Computed values

Q: What does DFT-PBEsol give for P at the (20-21)[1-210] symmetric tilt grain boundary in hcp Ru (one solute atom per 0.72 nm²) (remark: only its sign in r2SCAN was checked against measurements)?
A: The Rice-Wang change in the work of separation per solute atom (negative if embrittling) (solute left where the cleavage finds it) is -1.15 eV.

Q: What does transition-state theory on HSE06-D3(BJ)//r2SCAN+rVV10 give for RuO4 adsorbed on a full inhibitor layer of (dimethylamino)trimethylsilane (bound by SiMe3(NMe2) + H* → SiC3H9* + C2H7N; 2.8 per nm²), less one molecule per cell, on a-SiO2 (4.1 OH/nm²) (A = 1.45 nm² per cell) (remark: not checked against measurements; one patch of a glass that a learned potential made; the slab has a lower form; with estimated vibrations)?
A: The Arrhenius activation energy of molecular desorption (250 °C) is 0.41 eV, the log10 of the rate constant of molecular desorption in s⁻¹ (150 °C) is 10.5, the log10 of the rate constant of molecular desorption in s⁻¹ (250 °C) is 11.5 and the log10 of the rate constant of molecular desorption in s⁻¹ (350 °C) is 12.1.

Task: estimate the DFT (LDA) result for AbA/CaC/AbA-stacked 3-layer WSe2 (notation starts at the bottom, capitals mark anions, charge added by symmetric dual gating, carriers thermalized at 300 K, structure kept fixed) (remark: not checked against measurements; rough if the carriers fill a light pocket).
Answer: Fermi level minus the valence band maximum with 3×10¹³ holes per cm² -71 meV, Fermi level minus the valence band maximum with 1×10¹³ holes per cm² -12 meV, Fermi level minus the valence band maximum with 0.3×10¹³ holes per cm² 29 meV, Fermi level minus the conduction band minimum with 0.3×10¹³ electrons per cm² -63 meV, Fermi level minus the conduction band minimum with 1×10¹³ electrons per cm² -29 meV and Fermi level minus the conduction band minimum with 3×10¹³ electrons per cm² 7 meV

Task: estimate the LAK + Boltzmann transport with a constant mean free path result for Mo2Ni6P3 in Pmmn (r2SCAN-optimized geometry with lattice parameters a < c < b) (remark: the same calculation in r2SCAN missed its lab check).
Answer: ordinary weak-field Hall coefficient at 295 K (negative if electron-like) (field along a) 5.96 ×10⁻¹⁰ m³/C, ordinary weak-field Hall coefficient at 295 K (negative if electron-like) (field along b) 6.99 ×10⁻¹⁰ m³/C, ordinary weak-field Hall coefficient at 295 K (negative if electron-like) (field along c) 5.07 ×10⁻¹⁰ m³/C and ordinary weak-field Hall coefficient at 295 K (negative if electron-like) (averaged over directions) 6.00 ×10⁻¹⁰ m³/C